DFT results

Crystal & Symmetry & Method & Remark & Mixing enthalpy with respect to Fmmm Pb4Se3Te and Fmmm Pb4S3Te [meV/atom] \\
\hline
ordered PbSe0.375S0.375Te0.25 & F222 & HSE06 & doubtful: the cell and its end members may not have kept one structure & 12.02 \\